Calculated properties

## pristine monoclinic HfO2(001), surface Hf atom (bonded to 4 O, and to 2 F of the adsorbate; 0.9 Å below the adsorbate-free surface's top heavy atom) beside reacted NF3 (split into N (on O) and 3 × F (on Hf)), surface coverage 0.95 nm⁻²
r²SCAN+rVV10 results
remark: the surface is metastable, as it has a lower form; other products may be lower
min. Hf-O bond distance: 1.95 Å
distance from Hf to its farthest bonded O neighbor: 2.16 Å
minimum Hf–F bond distance to the adsorbed species: 2.11 Å
length of the longest hafnium–fluorine bond to the adsorbed species: 2.17 Å